Computed values

| Formula | System | Method | Remark | Thermochemical threshold energy at 0 K [eV] |
|---|---|---|---|---|
| gas-phase dissociative electron attachment e⁻ + Hacac → CH3C(O)CHC(CH2)OH⁻ + H | parent molecule: acetylacetone (enol) | B2GP-PLYP-D3(BJ)//ωB97X-D3(BJ) | not checked against measurements | 1.76 |
| gas-phase dissociative ionization e⁻ + Si(nBu)F2 → Si(nBu)F + F⁺ + 2 e⁻ | - | CCSD(T)//ωB97X-D3(BJ) | not checked against measurements | 22.51 |
| gas-phase dissociative electron attachment e⁻ + TiCpCl → TiCl⁻ + Cp | - | r²SCAN-D4//ωB97X-D3(BJ) | not checked against measurements | 3.56 |
| the gas-phase dissociative ionization e⁻ + NbFCl3 → NbCl3 + F⁺ + 2 e⁻ | - | B2GP-PLYP-D3(BJ)//ωB97X-D3(BJ) | not checked against measurements | 22.96 |
| gas-phase dissociative electron attachment e⁻ + SiCl(OEt) → Si(OEt)⁻ + Cl | - | B2GP-PLYP-D3(BJ)//ωB97X-D3(BJ) | not checked against measurements | 4.23 |
| gas-phase ion-pair formation e⁻ + MoCl2(PMe3) → MoCl(PMe3)⁺ + Cl⁻ + e⁻ | - | B2GP-PLYP-D3(BJ)//ωB97X-D3(BJ) | not checked against measurements | 6.99 |
| gas-phase dissociative ionization e⁻ + SiMe(NEt2) → Si(NEt2)⁺ + CH3 + 2 e⁻ | - | CCSD(T)//ωB97X-D3(BJ) | not checked against measurements | 9.18 |
| reaction Mo(PF$_3$)(g) + e⁻ → Mo⁻(g) + PF$_3$(g) | - | PBE0-D3(BJ)//ωB97X-D3(BJ) | not checked against measurements; a ground state's spin is unsure | -0.17 |
| reaction CHFClBr(g) + e⁻ → CFClBr⁺(g) + H(g) + 2e⁻ | - | CCSD(T)//ωB97X-D3(BJ) | - | 12.23 |
| gas-phase dissociative ionization e⁻ + ScCl2(OEt) → ScCl2 + OEt⁺ (rearranged) + 2 e⁻ | - | r²SCAN-D4//ωB97X-D3(BJ) | not checked against measurements | 11.41 |
| gas-phase dissociative ionization e⁻ + AsH2(NEtMe) → AsH2⁺ + NEtMe + 2 e⁻ | - | PBE0-D3(BJ)//ωB97X-D3(BJ) | not checked against measurements | 11.63 |
| the gas-phase dissociative ionization e⁻ + Mo(CO)(NO) → Mo(NO) + CO⁺ + 2 e⁻ | - | B2GP-PLYP-D3(BJ)//ωB97X-D3(BJ) | not checked against measurements; a ground state's spin is unsure; spin-contaminated | 15.38 |
| Cl-loss channel forming Al(NH2)2⁻ in DEA to gaseous AlCl(NH2)2 | - | CCSD(T)//ωB97X-D3(BJ) | not checked against measurements | 4.15 |
| gas-phase EI fragmentation pathway W(CO)$_4$(N$_2$) + e⁻ → [W(CO)$_3$(N$_2$)]⁺ + CO + 2e⁻ | - | B2GP-PLYP-D3(BJ)//ωB97X-D3(BJ) | not checked against measurements | 10.08 |
| electron-attachment-induced cleavage of vapor-phase RhClBr into neutral RhBr and the atomic chlorine anion | - | PBE0-D3(BJ)//ωB97X-D3(BJ) | not checked against measurements | -0.37 |
| gas-phase dissociative ionization e⁻ + Mo(O)EtCl → Mo(O)Et⁺ (rearranged) + Cl + 2 e⁻ | - | r²SCAN-D4//ωB97X-D3(BJ) | not checked against measurements; a ground state's spin is unsure | 11.90 |
| reaction AsCl$_3$(g) + e⁻ → AsCl$_2$⁺(g) + Cl(g) + 2e⁻ | - | r²SCAN-D4//ωB97X-D3(BJ) | not checked against measurements | 11.83 |
| gas-phase dissociative ionization e⁻ + SiF2(OEt) → SiF2⁺ + OEt + 2 e⁻ | - | B2GP-PLYP-D3(BJ)//ωB97X-D3(BJ) | not checked against measurements; a structure keeps a stray imaginary mode | 13.56 |
| electron-attachment-induced cleavage of vapor-phase AlH(NiPr$_2$) into neutral Al(NiPr$_2$) and the atomic hydrogen anion | - | ωB97M-V//ωB97X-D3(BJ) | not checked against measurements | 0.84 |
| reaction MoSCl$_3$(g) + e⁻ → MoCl$_3$⁺(g) + S(g) + 2e⁻ | - | ωB97M-V//ωB97X-D3(BJ) | not checked against measurements | 12.87 |
| gas-phase dissociative electron attachment e⁻ + AlCl2(StBu) → AlCl2⁻ + StBu | - | PBE0-D3(BJ)//ωB97X-D3(BJ) | not checked against measurements | 1.50 |
| gas-phase dissociative ionization e⁻ + Se(vinyl)Cl → SeCl + C2H3⁺ + 2 e⁻ | - | r²SCAN-D4//ωB97X-D3(BJ) | not checked against measurements | 11.65 |
| gas-phase dissociative electron attachment e⁻ + RuCpH(CO)2 → RuCp(CO)2 + H⁻ | - | PBE0-D3(BJ)//ωB97X-D3(BJ) | not checked against measurements | 2.48 |
| gas-phase dissociative ionization e⁻ + Zn(tBu)2 → Zn(tBu) + tBu⁺ + 2 e⁻ | - | r²SCAN-D4//ωB97X-D3(BJ) | not checked against measurements | 8.86 |